First-principles data

When RuSn$_5$Pb$_3$ (P$\bar{6}$2m) is calculated with PBEsol, the elastic constant C$_{33}$ is 74.95 GPa, the elastic constant C$_{44}$ is 22.04 GPa, the frequency of the highest optical mode at Γ in the computed cell is 179.1 cm-1, the Poisson's ratio (Hill) is 0.401, the polycrystalline longitudinal sound velocity is 2.783 km s⁻¹ and the transverse elastic wave velocity in the polycrystal is 1.133 km s⁻¹.
When NbC (P-6m2) is calculated with HSE06, the elastic constant C$_{33}$ is 772.9 GPa, the elastic constant C$_{44}$ is 37.96 GPa and the Poisson's ratio (Hill) is 0.340. Measurements on NbC (Fm-3m) find a Poisson's ratio of 0.22 (298 K).
When K$_3$Ag$_3$As$_2$ (R$\bar{3}$m) is calculated with r²SCAN, the elastic constant C$_{33}$ is 49.74 GPa, the elastic constant C$_{44}$ is 13.23 GPa, the Poisson's ratio (Hill) is 0.303, the polycrystalline longitudinal sound velocity is 3.106 km s⁻¹, the transverse elastic wave velocity in the polycrystal is 1.651 km s⁻¹ and the Debye temperature from elastic constants is 181.6 K.
When Mg$_2$Zn$_2$S$_3$Se (P4/mmm) is calculated with r²SCAN, the elastic constant C$_{33}$ is 151.0 GPa, the elastic constant C$_{44}$ is 56.81 GPa, the Poisson's ratio (Hill) is 0.242, the polycrystalline longitudinal sound velocity is 6.056 km s⁻¹, the transverse elastic wave velocity in the polycrystal is 3.535 km s⁻¹ and the Debye temperature from elastic constants is 448.4 K.
When Sc$_4$IrNi$_2$Cu (R$\bar{3}$m) is calculated with PBEsol, the elastic constant C$_{33}$ is 202.1 GPa, the elastic constant C$_{44}$ is 54.37 GPa and the Poisson's ratio (Hill) is 0.306.
When CaPt$_3$P (I4mm) is calculated with PBEsol, the elastic constant C$_{33}$ is 287.7 GPa, the elastic constant C$_{44}$ is 59.93 GPa, the Poisson's ratio (Hill) is 0.342, the polycrystalline longitudinal sound velocity is 4.371 km s⁻¹, the transverse elastic wave velocity in the polycrystal is 2.142 km s⁻¹ and the Debye temperature from elastic constants is 278.0 K.
We ran r²SCAN on CaTi$_2$In$_4$ (I4/mmm) and found that its elastic constant C$_{33}$ is 121.8 GPa, its elastic constant C$_{44}$ is 47.07 GPa, its Poisson's ratio (Hill) is 0.255, its polycrystalline longitudinal sound velocity is 4.570 km s⁻¹, its transverse elastic wave velocity in the polycrystal is 2.620 km s⁻¹ and its Debye temperature from elastic constants is 308.6 K.
We ran PBEsol on CaPt$_2$Au$_4$ (I4/mmm) and found that its elastic constant C$_{33}$ is 253.1 GPa, its elastic constant C$_{44}$ is 35.48 GPa, its frequency of the highest optical mode at Γ in the computed cell is 193.7 cm-1, its Poisson's ratio (Hill) is 0.373, its polycrystalline longitudinal sound velocity is 3.657 km s⁻¹ and its transverse elastic wave velocity in the polycrystal is 1.645 km s⁻¹.
When AgHg2AlTe4 (I-42m) is calculated with GAM, the elastic constant C$_{33}$ is 38.76 GPa, the elastic constant C$_{44}$ is 17.78 GPa and the Poisson's ratio (Hill) is 0.307.
When Hf$_2$PtNiSi$_2$ (R3m) is calculated with PBEsol, the elastic constant C$_{33}$ is 288.6 GPa, the elastic constant C$_{44}$ is 76.71 GPa, the Poisson's ratio (Hill) is 0.300, the polycrystalline longitudinal sound velocity is 5.018 km s⁻¹, the transverse elastic wave velocity in the polycrystal is 2.683 km s⁻¹ and the Debye temperature from elastic constants is 346.5 K.
We ran HSE06 on ScNi$_6$Si$_6$ (P6/mmm) and found that its elastic constant C$_{33}$ is 462.7 GPa, its elastic constant C$_{44}$ is 95.70 GPa and its Poisson's ratio (Hill) is 0.293.
When Ag$_4$Cu$_3$Al (R3m) is calculated with PBEsol, the elastic constant C$_{33}$ is 211.6 GPa, the elastic constant C$_{44}$ is 35.99 GPa, the Poisson's ratio (Hill) is 0.352, the polycrystalline longitudinal sound velocity is 4.477 km s⁻¹, the transverse elastic wave velocity in the polycrystal is 2.141 km s⁻¹ and the Debye temperature from elastic constants is 293.0 K.